Computed values

| Crystal | Symmetry | System | Functional | Remark | Result |
|---|---|---|---|---|---|
| atomic I adsorbed on Si-terminated PtSi(011) (axes b < a < c) precovered with 3.8 CH2CHCH2 per nm² | - | 1.58 nm² cell | rev-vdW-DF2 | - | shortest I-Si distance (adsorbate I, surface Si) 2.53 angstrom |
| wurtzite Al0.67Sc0.33N alloyed with Zn and Hf at 8.33% and 8.33% of the cation sites, respectively | - | no applied stress, one SQS realization with cell contents Al24Sc16Hf4Zn4N48, uniformly poled (one domain) | DFT (PBEsol) | not checked against measurements | stiffness matrix element C11 273 GPa; stiffness matrix element C12 155 GPa; stiffness matrix element C13 136 GPa; stiffness matrix element C33 130 GPa; stiffness matrix element C44 96 GPa |
| an isolated pair of neutral Rh atoms | - | lowest electronic state found, head-on collision, by centre-of-mass energy | scalar-relativistic LDA | not checked against measurements | r_min at 1000 eV 0.691 angstrom; r_min at 3000 eV 0.4936 angstrom |
| a-InGaZnO (In:Ga:Zn = 10:1:1) | - | O atom (bonded to 3 In; 2.95 Å from the defect) at an O vacancy (charge 0; the missing O was bonded to 3 In; nearest metals In at 1.4 Å, In at 2.1 Å, In at 2.2 Å, In at 3.2 Å and In at 3.6 Å) | DFT (r2SCAN) | such values missed their lab check; a learned potential made the glass | NQCC C_Q for ¹⁷O 5.65 MHz; η (EFG) 0.34 |
| SiCl3CH3* on Si-terminated Mo5Si3(110) | - | - | rev-vdW-DF2 | this method missed its lab check on binding energies | ΔG_ads (harmonic approximation, 200 °C, 10 Pa) 0.79 eV; ΔG_ads (harmonic approximation, 300 °C, 10 Pa) 1.03 eV; ΔG_ads (harmonic approximation, 400 °C, 10 Pa) 1.26 eV |
| a-InGaZnO (In:Ga:Zn = 5:1:3) | - | In atom (bonded to 6 O; 2.52 Å from the defect) at interstitial H (charge +1; as a hydroxyl; nearest metals Zn at 2.2 Å, Ga at 2.4 Å, In at 2.5 Å, In at 2.8 Å and In at 2.9 Å) | LAK on r2SCAN geometries | such values missed their lab check, which had only other elements; a learned potential made the glass | quadrupole coupling constant C_Q of ¹¹⁵In -139 MHz |
| the gas-phase dissociative electron attachment e⁻ + Zr(MeCp)2Me(OMe) → Zr(MeCp)2(OMe)⁻ + CH3 | - | - | r2SCAN-D4//ωB97X-D3(BJ) | not checked against measurements | thermochemical threshold Eth(0 K) 2.18 eV |
| Ir_Nb substitutional defect in amorphous NbN | - | sample mean, one value per site | RPBE on r2SCAN geometries | not checked against measurements; a learned potential made the glass | substitution energy relative to bulk Ir and bulk Nb 2.46 eV |
| pristine TiN(100) | - | reaction Ru(tmm)(CO)3 → Ru(tmm)(CO)2* + CO* (Ru(tmm)(CO)3 = tricarbonyl(trimethylenemethane)ruthenium) at a full inhibitor layer of trimethoxy(propyl)silane (bound by Si(nPr)(OMe)3 → SiC5H13O2* + CH3O*; 1.7 per nm²), less one molecule per cell,, surface cell area 1.78 nm², p = 10 Pa | transition-state theory on rev-vdW-DF2//r2SCAN+rVV10 | not checked against measurements; with estimated vibrations | kB T² d ln k/dT for the reaction from the adsorbed state at 250 °C 0.96 eV; log10 of the surface reaction rate constant relative to the adsorbed state, k in s⁻¹, T = 250 °C 3.8; lg(k_rev/s⁻¹), T = 250 °C 9.2; log10 of the forward rate per site in s⁻¹ at 250 °C, ignoring the reverse reaction 0.0 |
| zinc-blende AlSb | - | P on the Sb site, 1 × 10²⁰ neutral defects per cubic centimeter | PBEsol (partly with r2SCAN force constants) + T-matrix and Boltzmann transport | the same calculation in r2SCAN missed its lab check | mean phonon-defect scattering rate τ⁻¹ at 0.5 THz from the mass perturbation VM alone 0.044 ns⁻¹; mean phonon-defect scattering rate τ⁻¹ at 1 THz from the mass perturbation VM alone 0.75 ns⁻¹; mean phonon-defect scattering rate τ⁻¹ at 1.5 THz from the mass perturbation VM alone 6.6 ns⁻¹; mean phonon-defect scattering rate τ⁻¹ at 2 THz from the mass perturbation VM alone 29 ns⁻¹; mean phonon-defect scattering rate τ⁻¹ at 3 THz from the mass perturbation VM alone 98 ns⁻¹ |
| gaseous PdOF⁺ | - | triplet, cation of: fluorooxopalladium | ωB97X-D3(BJ) | - | vibrational wavenumber in the harmonic approximation (mode 1 out of 4, lowest first) 204 cm-1; vibrational wavenumber in the harmonic approximation (mode 2 out of 4, lowest first) 206 cm-1; vibrational wavenumber in the harmonic approximation (mode 3 out of 4, lowest first) 535 cm-1; vibrational wavenumber in the harmonic approximation (mode 4 out of 4, lowest first) 719 cm-1 |
| Pd | Fm-3m, #225 | solute In on the (111) surface, In adatom bound to the {100}-microfaceted (A) step of unreconstructed (557), terrace width 13.4 Å, In spacing 8.2 Å along the step | DFT (PBEsol) | converged only to about 0.04 eV | WF shift vs. the pristine surface -0.19 eV |
| methylated a-SiO2 slab modeling SiOCH, bearing 2.8 Si-CH3 groups and 1.4 OH groups per nm² | - | reaction FC6H4NH2 → C6H5FN* + H* (by N-H scission, opening one of the surface's Si-O bonds), surface cell area 1.45 nm², p = 10 Pa | transition-state theory on rev-vdW-DF2//r2SCAN+rVV10 | this method missed its lab check on sticking probabilities; one patch of a glass that a learned potential made; the product can fall back, so it assumes a further step that takes 1 s; the slab may have a lower form | log10 of the site-normalised net rate (s⁻¹) at 150 °C, parallel reactions not considered -10.7; log10 of the site-normalised net rate (s⁻¹) at 250 °C, parallel reactions not considered -11.3; log10 of the site-normalised net rate (s⁻¹) at 350 °C, parallel reactions not considered -11.7; log10 of the site-normalised net rate (s⁻¹) at 450 °C, parallel reactions not considered -12.0 |
| amorphous sp²-bonded BN | - | one Ne atom, at one cell's lowest site, centred 3.02 Å from the nearest atom of the undisturbed glass, closest contact Ne to B 3.03 Å, at rest | r2SCAN+rVV10 | the glass is a bond-switching model | net atomic charge on Ne (Bader) -0.02 e; maximum host-atom displacement 0.01 angstrom; host strain energy 0.00 eV |
| a-InGaZnO (In:Ga:Zn = 1:3:2) | - | O atom (of a hydroxyl; neighbours Zn at 1.98 Å (which has 4 O), Ga at 2.08 Å (5 O), In at 2.21 Å (5 O); H at 1.016 Å; 1.02 Å from the defect) at interstitial H (charge -1; as a hydroxyl; nearest metals Zn at 2.2 Å, Ga at 2.5 Å, Ga at 2.7 Å, In at 2.8 Å and Ga at 3.0 Å) | r2SCAN ΔSCF | a learned potential made the glass; it may ionize in a larger cell; metals trap two of the electrons, and in HSE06 such forms are almost never as stable as charge +1; includes a lasting rearrangement of the glass; without the cell's charged background, about 0.2 eV higher per unit of positive charge | O 1s XPS binding energy shift vs. the mean over O atoms in the defect-free film 0.45 eV |
| the gas-phase dissociative electron attachment e⁻ + PH2(NEt2) → PH(NEt2) + H⁻ | - | - | PBE0-D3(BJ)//ωB97X-D3(BJ) | not checked against measurements | thermochemical threshold Eth(0 K) 2.37 eV |
| SiBrI2_ads → SiBrI_ads + I_ads on silicon-terminated TaSi2(10-12) | - | - | harmonic transition-state theory on RPBE//rev-vdW-DF2 | - | log10(k1/s⁻¹), forward step, T = 200 °C 11.4; log10(k1/s⁻¹), forward step, T = 300 °C 11.6; log10(k1/s⁻¹), forward step, T = 400 °C 11.7 |
| Re on Mo's site beside a vacancy of Te in free-standing monolayer 2H-MoTe2 | - | - | hybrid DFT (HSE06) | such sites, shapes and spins missed their lab check | net spin polarization N_↑ − N_↓ in the +1 charge state 0.0 μB; d_min(Re–Te) in charge state +1 2.64 angstrom; QB(Re) at q = +1 0.00 e; d_min(Re–Te) in charge state 0 2.63 angstrom; QB(Re) at q = 0 0.06 e; d_min(Re–Te) in charge state -1 2.65 angstrom |
| half-Heusler MgPdSb | - | r²SCAN geometry | HSE06 + Boltzmann transport with a constant mean free path | not checked against measurements | transverse orbital magnetoresistance Δρ/ρ at Bλ = 100 T nm (averaged over three axes) 0.70 %; transverse orbital magnetoresistance Δρ/ρ at Bλ = 1000 T nm (averaged over three axes) 20 %; three-axis-averaged longitudinal orbital magnetoresistance at Bλ = 100 T·nm 0.81 %; three-axis-averaged longitudinal orbital magnetoresistance at Bλ = 1000 T·nm 19 % |
| gamma-InSe | R3m, #160 | N on the Se site, 3a site, 3-fold coordinated by In, average neighbour distance 2.65 Å, with elemental reservoirs | rev-vdW-DF2 with HSE06 band edges | not checked against measurements | formation energy ΔEf with the Fermi level at the center of the bandgap 2.48 eV; most stable charge state with the Fermi level at midgap -1 e |
| wurtzite AlN with Zn on 8.33% of the cation sites and Si on 8.33% of the cation sites | - | (0001) film at +3% biaxial strain, one quasi-random Al40Zn4Si4N48 cell, single domain | DFT (PBEsol) | not checked against measurements | piezoelectric coefficient e33 2.16 C/m2; piezoelectric coefficient e31 -0.44 C/m2; piezoelectric coefficient e15 -0.15 C/m2; effective thin-film piezoelectric coefficient e31,f -1.28 C/m2 |
| the gas-phase dissociative ionization e⁻ + BiO → Bi⁺ + O + 2 e⁻ | - | - | ωB97M-V//ωB97X-D3(BJ) | not checked against measurements; an atom's spin-orbit lowering may be too small | thermochemical threshold Eth(0 K) 10.74 eV |
| NiSi2 | Fm-3m, #225 | randomly placed C atoms on Si sites, Si-site fraction 4%, overall site fraction 2.9/100 | DFT (PBEsol) | - | typical nearest-neighbour C–C separation 3.59 angstrom; typical separation of C from its nearest Ni neighbour 2.22 angstrom; typical separation of C from its nearest Si neighbour 2.57 angstrom; typical nearest-neighbour Ni–Ni separation 3.76 angstrom; typical separation of Ni from its nearest Si neighbour 2.31 angstrom; typical nearest-neighbour Si–Si separation 2.65 angstrom |
| one V atom on a free-standing 1H-NbS2 monolayer with a top-bottom S vacancy pair at the closest possible separation | - | - | RPBE on rev-vdW-DF2 geometries | the same calculation in r2SCAN+rVV10 missed its lab check | penetration transition-state energy vs. free atom -2.38 eV; ΔETS for passing through the sheet (ref. adatom on pristine sheet) 2.69 eV |